Cu2SiSe3 [Cmc2_1] | r²SCAN | frequency of the most intense IR-active phonon: 426 cm^-1 | maximum IR mode intensity: 359 km/mol | total IR intensity: 1206 km/mol | highest polar LO phonon frequency: 444 cm^-1
Ba3TiMoO8 [R3m] | r²SCAN (remark: has imaginary modes) | optical permittivity ε_opt: 3.65 | n: 1.91 | Δn: 0.025 | electronic zero-frequency reflectivity R(0): 0.098 | high-frequency polarizability α_∞: 24.5 Å³ per formula unit | highest polar LO phonon frequency: 941 cm^-1